Simulation summary

transition state of the gas-phase reaction Hf(CH3)2Cp2 + Si(OH)(CH3)(OSiH3)2 → Hf(OSi(CH3)(OSiH3)2)(CH3)2Cp + CpH, singlet path; second reactant: a molecular model of a silanol beside a methyl; surface modeled: a low-k organosilicate by ωB97X-D3(BJ) → breaking Hf–C bond length 2.66 Å, Mayer bond order for the Hf-C bond being cleaved 0.62, breaking H–O bond length 1.23 Å, Mayer bond order for the H-O bond being cleaved 0.35, d(Hf–O) of the forming bond 2.12 Å, Mayer bond order (MBO) of the Hf–O bond being formed 0.51
gas-phase reaction Hf(CH3)2Cp2 + SiH(OSiH3)3 → Hf(Si(OSiH3)3)(CH3)2Cp + CpH, second reactant: a molecular model of a hydride; surface modeled: silica by ωB97X-D3(BJ) → d(Hf-C) for the reacting bond of reactant 1 2.50 Å, Mayer bond order (MBO) of the reactive Hf–C bond in the first reactant 1.67, first reactant's Hirshfeld charge on hafnium 0.53 e, separation between the H and Si atoms of the second reactant's reacting bond 1.47 Å, Mayer bond order of the reacting H-Si bond in the second reactant 0.97
reactant complex of the gas-phase reaction HfCpCl3 + SiH3OH → Hf(OSiH3)Cl3 + CpH, singlet; second reactant: a molecular model of a lone silanol, in its smallest model; surface modeled: silica by ωB97X-D3(BJ) → Hf-C bond length (bond that breaks during the reaction) 2.47 Å, Mayer bond index of the Hf-C bond that the reaction cleaves 1.89, H-O bond length (bond that breaks during the reaction) 0.97 Å, Mayer bond index of the H-O bond that the reaction cleaves 0.89, Hf–O separation for the bond created by the reaction 2.30 Å, Mayer bond order for the hafnium–oxygen bond established in the course of the reaction 0.36
gaseous Hf(CH2Ph)Cl3 by PBE0-D3(BJ) → Hf-C bond distance, center to ligand 2.214 Å, shortest Hf-Cl bond in the coordination sphere of the central atom 2.319 Å, longest Hf-Cl bond length, centre to ligand 2.341 Å, IAO charge on the central Hf 1.27 e, q(Hf) of the central atom from Bader analysis 2.37 e
the reactant complex of the gas-phase reaction Hf(CH3)2Cp2 + Si(OH)(OSiH3)3 → Hf(CH3)Cp2(OH) + Si(CH3)(OSiH3)3, singlet; second reactant: a molecular model of a lone silanol; surface modeled: silica by ωB97X-D3(BJ) → Hf-C bond length (bond that breaks during the reaction) 2.28 Å, Mayer bond index of the Hf-C bond that the reaction cleaves 0.98, Si-O bond length (bond that breaks during the reaction) 1.62 Å, Mayer bond index of the Si-O bond that the reaction cleaves 1.34, Hf–O separation for the bond created by the reaction 4.03 Å, Mayer bond order for the hafnium–oxygen bond established in the course of the reaction 0.02
transition state of the gas-phase reaction Hf(N(CH3)2)3Cp + Si(OH)(NH2)3 → Hf(OSi(NH2)3)(N(CH3)2)3 + CpH, singlet path; second reactant: a molecular model of a silanol on nitride; surface modeled: silicon nitride by ωB97X-D3(BJ) (remark: another of the model's groups binds in the highest saddle, which may lie too low) → breaking Hf–C bond length 2.84 Å, Mayer bond order for the Hf-C bond being cleaved 0.53, breaking H–O bond length 1.25 Å, Mayer bond order for the H-O bond being cleaved 0.37, d(Hf–O) of the forming bond 2.19 Å, Mayer bond order (MBO) of the Hf–O bond being formed 0.54
transition state of the gas-phase reaction HfCpCl3 + Si(NH2)4 → Hf(NHSi(NH2)3)Cl3 + CpH, singlet path; second reactant: a molecular model of an amino group; surface modeled: silicon nitride by ωB97X-D3(BJ) (remark: another of the model's groups binds in the highest saddle, which may lie too low) → breaking Hf–C bond length 2.63 Å, Mayer bond order for the Hf-C bond being cleaved 0.61, breaking H–N bond length 1.44 Å, Mayer bond order for the H-N bond being cleaved 0.30, d(Hf–N) of the forming bond 2.17 Å, Mayer bond order (MBO) of the Hf–N bond being formed 0.74
gas-phase reaction Hf(CH3)2Cp2 + C6H5OH → Hf(OC6H5)(CH3)Cp2 + CH4, second reactant: a molecular model of a phenolic hydroxyl; surface modeled: an oxidised carbon mask, or a resist by ωB97X-D3(BJ) → d(Hf-C) for the reacting bond of reactant 1 2.25 Å, Mayer bond order (MBO) of the reactive Hf–C bond in the first reactant 1.07, first reactant's Hirshfeld charge on hafnium 0.53 e, separation between the H and O atoms of the second reactant's reacting bond 0.96 Å, Mayer bond order of the reacting H-O bond in the second reactant 0.96